Simulation summary

r2SCAN meta-GGA gives manganese disulfide (MnS$_{2}$) (space group P-1, No. 2) a hole eff. mass (directional harmonic avg.) of 1.251 m0.
DFT (PBE) predicts that CsInTe3 (space group P21/c) has a hole eff. mass (directional harmonic avg.) of 1.158 m0.
DFT (PBEsol) gives B$_{2}$GaAl$_{2}$P$_{5}$ (space group R3m, No. 160) a hole eff. mass (directional harmonic avg.) of 0.315 m0.
PBE+D3(BJ) gives a 2D slab of Bi$_{2}$Sb$_{2}$SeS$_{3}$Te$_{2}$ (space group Pm, No. 6) (thickness 1 layer) (remark: doubtful) a hole eff. mass (directional harmonic avg.) of 0.516 m0.
DFT-LDA gives LaY$_{3}$Al$_{4}$O$_{12}$ (space group Im-3m, No. 229) a hole eff. mass (directional harmonic avg.) of 0.780 m0.
DFT (PBE) gives ZrHf$_{3}$O$_{8}$ (space group C222, No. 21) (remark: doubtful) a hole eff. mass (directional harmonic avg.) of 1.899 m0.
DFT (PBEsol) predicts that Cd4TeSe2S (space group P-42m) has a hole eff. mass (directional harmonic avg.) of 0.154 m0, a Voigt–Reuss–Hill shear modulus of 15.50 GPa, an aggregate Young's modulus Y (VRH) of 42.28 GPa, a largest normal-mode wavenumber at the simulation cell's Brillouin-zone center of 250.1 cm⁻¹, a Cd$_{4}$Se$_{3}$S–Cd$_{4}$Te$_{3}$S mixing energy (P-43m endmembers as reference) of 7.843 meV/atom and a Poisson's ratio (Voigt–Reuss–Hill average) of 0.364.
GLLB-SC gives a 2D slab of boron nitride (BN) (space group P-6m2, No. 187) (4-layer) a hole eff. mass (directional harmonic avg.) of 1.233 m0.
r2SCAN meta-GGA predicts that a 2D slab of InGaSeS (remark: doubtful) has a hole eff. mass (directional harmonic avg.) of 3.202 m0.
DFT (PBE) gives GdAgS$_{2}$ (space group R3m, No. 160) (remark: doubtful: the gap is so narrow that the bands may be inverted) a hole eff. mass (directional harmonic avg.) of 0.721 m0.
LAK predicts that ZrTi$_{3}$Co$_{4}$Sb$_{4}$ (space group P-43m, No. 215) has a hole eff. mass (directional harmonic avg.) of 1.214 m0.
DFT (PBEsol) gives Sc$_{2}$GaAlO$_{6}$ (space group R3, No. 146) (remark: doubtful) a hole eff. mass (directional harmonic avg.) of 1.062 m0.
rev-vdW-DF2 gives a 2D slab of WMoO$_{6}$ (space group Pmc2$_{1}$, No. 26) (thickness 1 layer) a hole eff. mass (directional harmonic avg.) of 1.201 m0.
r2SCAN+D3(BJ) predicts that Bi$_{2}$Sb$_{4}$Se$_{6}$Te$_{3}$ (space group C2/m, No. 12) has a hole eff. mass (directional harmonic avg.) of 0.312 m0.
PBE+D3(BJ) predicts that a 2D slab of indium monotelluride (InTe) (space group P-6m2, No. 187) (thickness 1 layer) has a hole eff. mass (directional harmonic avg.) of 3.280 m0.
PBE+D2 predicts that a 2D slab of rhombohedral molybdenum disulfide (thickness 1 layer) has a hole eff. mass (directional harmonic avg.) of 0.579 m0.
DFT (PBEsol) predicts that ZnCdSn$_{2}$O$_{6}$ (space group R3, No. 146) has a hole eff. mass (directional harmonic avg.) of 2.404 m0 and a CdSnO$_{3}$–ZnSnO$_{3}$ mixing energy (R-3 endmembers as reference) of 8.391 meV/atom.
r2SCAN meta-GGA gives GaAl$_{2}$P$_{2}$As (space group Cm, No. 8) a hole eff. mass (directional harmonic avg.) of 0.287 m0.
PBE+D3(BJ) predicts that a 2D slab of scandium(III) telluride (Sc$_{2}$Te$_{3}$) (space group R-3m, No. 166) (2-layer) (remark: doubtful: the gap is so narrow that the bands may be inverted) has a hole eff. mass (directional harmonic avg.) of 0.159 m0.
revTPSS gives a 2D slab of P-gold(I) bromide (4-layer) (remark: doubtful) a hole eff. mass (directional harmonic avg.) of 0.408 m0.
r2SCAN meta-GGA predicts that a sheet of WSSe (space group P-3m1) (1 layer) (remark: doubtful) has a hole eff. mass (directional harmonic avg.) of 0.442 m0.
DFT (PBEsol) gives Cd$_{4}$Hg$_{2}$SeS$_{5}$ (space group P3m1, No. 156) (remark: doubtful: the gap is so narrow that the bands may be inverted) a hole eff. mass (directional harmonic avg.) of 0.095 m0.
PBE+D3(BJ) gives Bi$_{4}$Sb$_{4}$Se$_{5}$STe$_{6}$ (space group Pm, No. 6) (remark: doubtful: the gap is so narrow that the bands may be inverted) a hole eff. mass (directional harmonic avg.) of 0.179 m0.
DFT (PBEsol) gives CsKPb$_{2}$Br$_{6}$ (space group Amm2, No. 38) a hole eff. mass (directional harmonic avg.) of 0.262 m0.
DFT (PBE) gives CdPdO$_{2}$ (space group Pmna, No. 53) (remark: doubtful) a hole eff. mass (directional harmonic avg.) of 1.185 m0.
revTPSS predicts that a sheet of Janus SnSSe (space group P3m1) (2 layers) has a hole eff. mass (directional harmonic avg.) of 0.412 m0.
PBE+D3(BJ) predicts that Mo$_{3}$SSe$_{4}$Te (space group Cm, No. 8) has a hole eff. mass (directional harmonic avg.) of 0.954 m0.
r2SCAN+rVV10 predicts that SnPtS$_{2}$Se$_{2}$ (space group C2/m, No. 12) has a hole eff. mass (directional harmonic avg.) of 0.365 m0.
PBE+D3(BJ) predicts that Li$_{3}$AlGa$_{2}$S$_{6}$ (space group C2, No. 5) has a hole eff. mass (directional harmonic avg.) of 0.489 m0, a Voigt–Reuss–Hill shear modulus of 20.67 GPa, an aggregate Young's modulus Y (VRH) of 49.93 GPa, a largest normal-mode wavenumber at the simulation cell's Brillouin-zone center of 532.5 cm⁻¹ and a LiAlS$_{2}$–LiGaS$_{2}$ mixing energy (P-4m2 endmembers as reference) of 1.227 meV/atom.
LAK predicts that BiSb$_{3}$Se$_{3}$Te$_{3}$ (space group Pm, No. 6) (remark: doubtful: the gap is so narrow that the bands may be inverted) has a hole eff. mass (directional harmonic avg.) of 0.076 m0.
GLLB-SC gives SnSi$_{2}$Ge$_{3}$ (space group Imm2, No. 44) a hole eff. mass (directional harmonic avg.) of 0.109 m0.
DFT (PBEsol) predicts that Ca2Sn2SiGeO10 (space group C2) (remark: doubtful) has a hole eff. mass (directional harmonic avg.) of 2.523 m0.